First-principles data

Task: estimate the r2SCAN+rVV10 result for the band of the Al-O stretch of O bonded to Al and Hf (mixed with the Hf-O stretch of OH bonded to Hf; one mode per cell) at the reacting site after the step Hf-O-H* + AlMe3 → Hf-O-AlMe2* + CH4 (earlier: HfCl4 binds at O-H and loses Cl as HCl, then H2O replaces the grafted group's Cl with OH, releasing HCl (three times)) on α-cristobalite SiO2(101) with 4.9 single silanols per nm² (1.6 nm² cell) (remark: the product may have lower forms).
Answer: mean length of the stretching bonds 1.800 Å and Cartesian force constant between the bond's two atoms (along the bond) 11.6 eV/Å²